Simulation summary

We ran DD-PBE0 on HSE06 geometries on the Li–Li complex ($\mathrm{Li_{Mg}}$–$\mathrm{Li_{Mg}}$) in MgO (magnesia) [Fm$\bar{3}$m] (charge -1, spin 1/2, about C2v symmetry, nucleus: Mg with 6 O at 2.09 to 2.17 Å, 4.59 Å from the atom with the most spin, mean of 2 alike) (remark: HSE06, which gave the structure, may spread the hole too far; the isotropic part lacks core polarization) and found that its isotropic HFCC of magnesium-25 is 0.39 MHz and its b(²⁵Mg) = (A∥ − a)/2 is -0.12 MHz.